DFT results

According to DFT (r2SCAN), the (100) facet of Li₄SrO (space group Pmmm, No. 47) has a surface formation energy of 0.42 J m-2. According to DFT (r2SCAN), the (011) surface of HfNiAl (space group Imma) (no spin) has a surface formation energy of 2.19 J m-2. At the r2SCAN+rVV10 level, the (100) surface of Nb2O5 (space group Pmmn) shows a surface formation energy of 0.95 J m-2. According to r2SCAN+rVV10, the (102) facet of SrSiAs₂ (space group I-42d, No. 122) has a surface formation energy of 0.78 J m-2. According to r2SCAN+rVV10, the (013) facet of emplectite (BiCuS₂) has a surface formation energy of 0.48 J m-2. According to DFT (r2SCAN), the (131) facet of Ti₃AlN (space group Cmcm, No. 63) has a surface formation energy of 2.34 J m-2. According to DFT (r2SCAN), the (11-23) facet of LuScO₂ (space group R-3m, No. 166) has a surface formation energy of 1.27 J m-2. According to r2SCAN+rVV10, the (112) facet of Y₅Ag₂Sb₂ (space group Cmce, No. 64) has a surface formation energy of 1.13 J m-2.